Formula	System	Theory	Remark	Result
otherwise hydrogen-terminated Si(001) 2x1 surface with rebonded SB-type steps	reaction SiH3Cl(g) → SiH2Cl* + H* (dissociative adsorption) at two neighbouring rebonded atoms at a step's foot (bare Si and bare Si), 4.73 nm² cell	r2SCAN+rVV10	this method missed its lab check on barriers; a barrierless path may exist	activation energy with respect to the adsorbed reactant 0.05 eV; transition state energy with respect to the isolated reactants -0.26 eV; reverse barrier 2.31 eV; effective energy barrier (largest climb from any state to any later state on the path) 0.05 eV
amorphous SiO2 with 4.1 OH/nm²	reaction OH* + iPrOH → OiPr* + H2O (iPrOH = isopropanol), 1.45 nm² cell	r2SCAN+rVV10	this method missed its lab check on barriers; one patch of a glass that a learned potential made; the slab has a lower form	energy barrier with respect to the adsorbed state 1.44 eV; TS energy relative to separated reactants 0.35 eV